Calculated properties

1. SiC: 4H-SiC with 2 Cl and 1 H added, in charge state +2, structure 711f65: PBEsol energy relative to the starting structure -1.19 eV
2. Si: the Si(001) surface with 1 Al and 3 H added, structure ac494c: PBEsol energy relative to the starting structure 0.63 eV
3. HfO2: monoclinic HfO2 with 1 O and 3 H added, in charge state −1, structure b96907: r2SCAN energy relative to the starting structure -3.40 eV
4. Ge: germanium with 1 F and 1 Ge added, in charge state +1, structure 7a786d: PBEsol energy relative to the starting structure -0.34 eV
5. Cu: the Cu(100) surface with 1 Cu, 1 O and 1 H added, structure 47287d: r2SCAN energy relative to the starting structure -0.21 eV
6. GaAs: the GaAs(110) surface with 1 O, 1 S and 2 H added, structure cdd21f: r2SCAN energy relative to the starting structure -1.75 eV
7. InSe: monolayer InSe with 1 F and 2 O added, structure eb7f5a: PBEsol energy relative to the starting structure -0.07 eV
8. GaN: GaN with 3 N removed, in charge state +2, structure bcbd36: r2SCAN energy relative to the starting structure -0.24 eV
9. In2O3: In2O3 with 1 N and 2 H added, in charge state −1, structure 776a2a: r2SCAN energy relative to the starting structure -3.04 eV
10. AlN: AlN with 1 Ge added, and 1 Al and 2 N removed, in charge state −1, structure fec0ef: PBEsol energy relative to the starting structure -0.79 eV
11. TiN: the TiN(001) surface with 1 C, 1 O and 2 H added, and 1 Ti removed, structure 44a53f: PBEsol energy relative to the starting structure -0.07 eV
12. SiO2: α-quartz with 1 F and 2 H added, in charge state −1, structure c30a23: r2SCAN energy relative to the starting structure -1.65 eV
13. ZrO2: monoclinic ZrO2 with 1 Nb added, and 1 O and 1 Zr removed, in charge state +1, structure c73f0b: PBEsol energy relative to the starting structure -0.25 eV
14. WSe2: monolayer WSe2 with 2 Nb added, and 1 Se and 2 W removed, structure 71b864: r2SCAN energy relative to the starting structure -0.41 eV
15. CdTe: CdTe with 2 Cl added and 3 Te removed, in charge state +2, structure fac72c: PBEsol energy relative to the starting structure -0.46 eV
16. Al2O3: α-Al2O3 with 1 O and 1 H added, in charge state −1, structure c96ad6: PBEsol energy relative to the starting structure -1.26 eV
17. MgO: MgO with 2 B, 1 C and 2 O added, and 2 Mg removed, structure d3b9c0: PBEsol energy relative to the starting structure -12.02 eV
18. BN: monolayer hexagonal BN with 1 C and 1 O added, and 3 B removed, structure 771daf: PBEsol energy relative to the starting structure -1.48 eV